DFT results

Crystal; Space group; System; Functional; Remark; Shortest Sn–X distance (X in the first shell) [Å]; Longest Sn–neighbour distance in the first coordination sphere [Å]
SnGeSe2; No. 12; -; r2SCAN; -; 2.977; 2.979
SnTeS4; No. 10; -; HSE06+D3; -; 2.566; 2.568
Sn4Ge2Se3Te3; P2/m; -; r2SCAN; -; 2.992; 3.170
SnGe5Se12; No. 5; -; r2SCAN; -; 2.552; 2.562
lead metastannate; No. 12; -; r²SCAN+rVV10; -; 2.037; 2.169
stannic sulfide; No. 14; -; HSE06+D3; -; 2.393; 2.414
Sn3GeTe4; No. 13; -; r2SCAN; -; 3.056; 3.394
HfSnPt2Se8; No. 10; -; r²SCAN+rVV10; -; 2.649; 2.699
PdAuAg2Sn6; No. 3; -; r2SCAN; -; 2.731; 3.462
SnMoSe4; No. 8; -; r²SCAN+rVV10; -; 2.749; 2.897
SnGe4SiN8; No. 6; -; r2SCAN; -; 1.948; 2.012
WTiSn2Se8; C2/m; -; r2SCAN; -; 2.745; 2.749
HfSn2S5Se; No. 8; -; r²SCAN+rVV10; -; 2.556; 2.672
stannic fluoride; No. 15; -; HSE06+D3; -; 2.071; 2.113
Sn3Ge2; Cm; -; r2SCAN; -; 2.806; 3.600
Pb3SnSe3Te; Amm2; -3% biaxial strain in the (001) plane; r2SCAN; doubtful: two programs disagree under PBEsol; 2.981; 3.149